Simulation summary

At the r2SCAN meta-GGA level, a (11-20)-oriented rhombohedral Zn4MgS4Se surface [#160] (3.9 Å thick film) shows a theoretical min. direct gap of 3.166 eV.

According to HSE06 hybrid DFT, a nanosheet of rhombohedral Sb2Se2Te [#166] (layer count 1) has a theoretical min. direct gap of 1.337 eV.

At the PBE+D3(BJ) level, wurtzite gallium nitride [#186] shows a theoretical min. direct gap of 1.721 eV. When it is measured, the band gap is 3.39 eV (300 K).

According to HSE06@PBE, the (100) surface of ZnSiO3 [C2/m] (11.8 Å film) has a theoretical min. direct gap of 3.313 eV.